DFT results

Task: estimate the r²SCAN result for Zn2SeS (space group R3m) (remark: signs depend on the cell's orientation).
Answer: ionic contribution to the clamped EO tensor element r33 -0.34 pm/V, ionic contribution to the clamped EO tensor element r22 0.30 pm/V, ionic contribution to the clamped EO tensor element r51 0.21 pm/V and ionic contribution to the clamped EO tensor element r13 0.21 pm/V

Q: What does r²SCAN give for Cr3TlS5 (space group C2/m) (at 600 K)?
A: The median vg of heat-carrying phonons along the κ_max direction is 2.0 km/s and the median lifetime of the phonons responsible for heat conduction along the easiest heat-flow direction is 1.8 ps.

Task: estimate the r²SCAN result for RbZn4As3 (space group P4/mmm) (remark: without LO-TO splitting).
Answer: highest Γ-point phonon frequency 233 cm^-1

Q: What does r²SCAN give for EuSnF7 (space group P21)?
A: The rms displacement of Eu along the a axis at 298 K is 0.079 Å, the root-mean-square displacement of europium atoms along b at 298 K is 0.078 Å, the root-mean-square displacement of europium along the c axis at 298 K is 0.076 Å, the rms displacement of Sn along the a axis at 298 K is 0.077 Å, the root-mean-square displacement of tin atoms along b at 298 K is 0.080 Å and the root-mean-square displacement of tin along the c axis at 298 K is 0.073 Å.

Task: estimate the HSE06 result for lithium scandium pyrophosphate (LiScP2O7) (space group P21).
Answer: electronic contribution to the dielectric constant 2.57, RI 1.60, birefringence magnitude 0.031, reflectance in the transparent region below the gap 0.053 and clamped-ion polarisability 11.3 Å³ per formula unit

Task: estimate the r²SCAN+rVV10 result for Bi2TeSe2 (space group R3m) (at 300 K).
Answer: median speed of the phonons responsible for heat conduction along the hardest heat-flow direction 0.92 km/s and median relaxation time of heat-carrying phonons along the lowest-κ direction 89 ps

Task: estimate the r²SCAN + SOC result for electron carriers in AlPrH6 (space group R-3m).
Answer: max. power factor/τ (Seebeck magnitude ≥ 100 μV/K, T = 300 K) 14 ×10¹⁰ W/(m K² s)

Task: estimate the HSE06 + SOC result for p-type conduction in WSrON2 (space group P1).
Answer: Seebeck coefficient at 600 K and a carrier concentration of 1e+18 cm⁻³ 670 μV/K, Seebeck coefficient at 600 K and a carrier concentration of 1e+19 cm⁻³ 472 μV/K, Seebeck coefficient at 600 K and a carrier concentration of 1e+20 cm⁻³ 276 μV/K and Seebeck coefficient at 600 K and a carrier concentration of 1e+21 cm⁻³ 95 μV/K

Q: What does r²SCAN give for hexagonal zinc(II) selenide?
A: The S11 + S12 at 0 K is 7.51 1/TPa, the s13(0 K) is -2.15 1/TPa and the s33(0 K) is 9.22 1/TPa.

Q: What does r²SCAN + SOC give for GaCo2Nb2Sb (space group I-42d) (remark: The undoped crystal's own electrons and holes change the coefficient by 10 μV/K or more up to 10¹⁹ per cm³ at 900 K, and the second set's often at heavier doping and lower temperature too. Those values hang on the gap, and on giving electrons and holes the same relaxation time. HSE06 gives these bands a gap of 1.22 eV)?
A: The undoped Seebeck coefficient α at 600 K (scattering rate ∝ DOS) is 156 μV/K and the undoped Seebeck coefficient α at 900 K (scattering rate ∝ DOS) is 37 μV/K.

Task: estimate the r²SCAN result for yttrium disulfide (YS2) (space group C2/m).
Answer: shortest S–S distance 2.07 Å and closest Y–S contact distance 2.74 Å

Q: What does r²SCAN+rVV10 give for In2Bi2Te5 (space group P-3m1) (at 300 K)?
A: The phonon frequency below which 50% of the heat is carried for a grain size of 100 nm is 36 cm^-1 and the phonon frequency below which 90% of the heat is carried for a grain size of 100 nm is 91 cm^-1.

Q: What does r²SCAN+rVV10 give for MgTe2F10 (space group Ibam) (remark: has imaginary modes; without LO-TO splitting)?
A: The highest Γ-point phonon frequency is 643 cm^-1.

Q: What does HSE06 + SOC give for electron carriers in Hg2CuBS4 (space group I-4)?
A: The Seebeck coefficient at 600 K and a carrier concentration of 1e+18 cm⁻³ is -366 μV/K, the Seebeck coefficient at 600 K and a carrier concentration of 1e+19 cm⁻³ is -183 μV/K and the Seebeck coefficient at 600 K and a carrier concentration of 1e+20 cm⁻³ is -75 μV/K.

Q: What does r²SCAN + SOC give for ordered CaTe0.8Se0.2 (space group Immm)?
A: The a-axis electrical conductivity per relaxation time σ/τ of the undoped material at 900 K is 0.00022 ×10¹⁸ per Ω m s, the relaxation-time-normalized electrical conductivity of the undoped crystal parallel to the b axis at 900 K is 0.00021 ×10¹⁸ per Ω m s and the undoped conductivity σ along lattice vector c divided by scattering time τ at 900 K is 0.00017 ×10¹⁸ per Ω m s.

Task: estimate the HSE06 + SOC result for p-type conduction in TaInSr2O6 (space group Fm-3m).
Answer: Seebeck coefficient at 600 K and a carrier concentration of 1e+18 cm⁻³ 825 μV/K, Seebeck coefficient at 600 K and a carrier concentration of 1e+19 cm⁻³ 626 μV/K, Seebeck coefficient at 600 K and a carrier concentration of 1e+20 cm⁻³ 429 μV/K and Seebeck coefficient at 600 K and a carrier concentration of 1e+21 cm⁻³ 235 μV/K

Q: What does r²SCAN+U and HSE06 give for MnNb2O6 (space group Pbcn)?
A: The band center of the strongest IR absorption is 682 cm^-1, the intensity of the strongest IR band is 1700 km/mol, the ΣI_IR is 11820 km/mol and the maximum polar-mode LO frequency ωLO is 874 cm^-1.

Q: What does r²SCAN+U give for CrAgF6 (space group P-1) (at 300 K)?
A: The median vg of heat-carrying phonons along the κ_max direction is 2.2 km/s and the median lifetime of the phonons responsible for heat conduction along the easiest heat-flow direction is 5.8 ps.

Q: What does HSE06 + SOC give for p-type conduction in MgBaSe2 (space group Cmcm)?
A: The Seebeck coefficient at 300 K and a carrier concentration of 1e+18 cm⁻³ is 502 μV/K, the Seebeck coefficient at 300 K and a carrier concentration of 1e+19 cm⁻³ is 307 μV/K, the Seebeck coefficient at 300 K and a carrier concentration of 1e+20 cm⁻³ is 138 μV/K and the Seebeck coefficient at 300 K and a carrier concentration of 1e+21 cm⁻³ is 43 μV/K.

Q: What does r²SCAN+U give for MnP2O8 (space group C2/c) (at 600 K)?
A: The wavenumber below which vibrational modes carry 50% of the heat current is 85 cm^-1 and the wavenumber below which vibrational modes carry 90% of the heat current is 304 cm^-1.

Task: estimate the HSE06 result for BaYb2NiO5 (space group Immm).
Answer: electronic contribution to the dielectric constant 4.18, RI 2.05, birefringence magnitude 0.032, reflectance in the transparent region below the gap 0.118 and clamped-ion polarisability 14.7 Å³ per formula unit

Task: estimate the HSE06 + SOC result for electron carriers in antimony(III) selenide (Sb2Se3) (space group Fdd2).
Answer: Seebeck coefficient at 900 K and a carrier concentration of 1e+18 cm⁻³ -86 μV/K, Seebeck coefficient at 900 K and a carrier concentration of 1e+19 cm⁻³ -274 μV/K, Seebeck coefficient at 900 K and a carrier concentration of 1e+20 cm⁻³ -206 μV/K and Seebeck coefficient at 900 K and a carrier concentration of 1e+21 cm⁻³ -88 μV/K

Q: What does r²SCAN give for half-Heusler IrTiSb (space group F-43m)?
A: The powder d_eff is 14.2 pm/V, the maximum SHG coefficient d for parallel pump and harmonic polarizations is 19.4 pm/V, the RI is 4.026 and the Miller's ratio is 0.004 pm/V.

Task: estimate the r²SCAN result for IrHfBiO6 (space group P-31c) (at 600 K).
Answer: phonon frequency below which 50% of the heat is carried for a grain size of 100 nm 47 cm^-1 and phonon frequency below which 90% of the heat is carried for a grain size of 100 nm 321 cm^-1